Crystal & Space group & Case & Functional & Remark & Result \\
\hline
CdRaSbF & No. 129 & neutral missing F atom, supercell of 32 atoms & PBEsol & doubtful & net spin magnetisation per cell 0.250 Bohr magnetons; largest on-site spin moment 0.012 Bohr magnetons \\
SnCa$_{3}$ & No. 194 & - & PBEsol & - & atomic volume 30.1 Å³ per atom \\
Li3RhH4 & Cmcm & Fe substituting for Rh, 1 in 8 & r²SCAN & - & net spin magnetisation per cell 1 Bohr magnetons; largest on-site spin moment 1.396 Bohr magnetons \\
RuSrPF & No. 129 & (100) face, t$_{film}$ = 10.0 Å & HSE06 & - & calculated band-gap energy 0.00 eV \\
potassium polonide & No. 225 & (111) face, t$_{film}$ = 4.8 Å & r2SCAN+D4 & doubtful: it includes the strain energy of another functional's geometry & surface formation energy 0.17 J m-2 \\
ordered MoSSe$_{0.5}$Te$_{0.5}$ & - & two-dimensional structure & r²SCAN & doubtful & EA 3.75 eV \\
manganese gallate & No. 82 & neutral missing O atom, 35-atom supercell, referenced to the pure elements & HSE06 & doubtful: it includes the strain energy of another functional's geometry & formation enthalpy 4.12 eV \\
CdScCsCl$_{6}$ & No. 149 & - & HSE06 & - & cell length a 6.761 Å; cell parameter along the c axis 7.754 Å \\
CrRbSe$_{2}$ & No. 160 & - & PBEsol & - & G$_{VRH}$ 28.25 GPa; Young's modulus E in the Hill approximation 71.04 GPa; stiffness matrix element C11 87.03 GPa; stiffness matrix element C12 31.11 GPa; stiffness matrix element C13 27.87 GPa; stiffness matrix element C33 91.53 GPa \\
Pt$_{2}$La$_{2}$Ca & No. 127 & (100) face, t$_{film}$ = 11.9 Å & HSE06 & doubtful: it includes the strain energy of another functional's geometry & surface formation energy 0.93 J m-2 \\
Li2BaAs2 & I4/mmm & (100) surface, 13.5 Å film & HSE06 & - & calculated band-gap energy 0.88 eV \\
ordered MgGe$_{0.5}$Si$_{0.5}$O$_{3}$ & No. 14 & (010) face, t$_{film}$ = 5.0 Å & rigid-ion Morse (force field) & - & surface formation energy 1.63 J m-2 \\